DFT results

Formula & System & Method & Remark & Result \\
\hline
amorphous Si3N4 with 4.3 F and 4.3 NH per nm² & etch step (*N)2(*NH)SiF + H2O(g) → (*N)2SiF(OH)···*NH2 (H2O adding across the Si-N back bond (to *NH)), at the Si that starts bonded to F at 1.59, N at 1.69, N at 1.80 and N at 1.84 Å, 1.16 nm² cell & RPBE//r2SCAN+rVV10 & not checked against measurements; its edge-sharing tetrahedra may be unusually reactive; one patch of a glass that a learned potential made; one site of one small amorphous model; other bonds change too; the surface is metastable, as it has a lower form & energy of the product state with respect to the non-interacting reactants -2.21 eV \\
reaction Al(CH3)3* → Al(CH3)2* + CH3* on Al-terminated RuAl(100) precovered with 1.9 chd per nm² & 1.61 nm² cell, chd: 1,3-cyclohexadiene & rev-vdW-DF2 & this method puts whole depositions too far uphill; the program warned about an electronic state & energy change of the surface reaction, each species adsorbed on its own 0.19 eV \\